Computed values

| Formula | Symmetry | Theory | Remark | Highest zone-center phonon [cm⁻¹] |
|---|---|---|---|---|
| Ag2CuFr3As2 | C2/m | PET-MAD-S 1.6 (machine-learned potential) | without LO-TO splitting | 254 |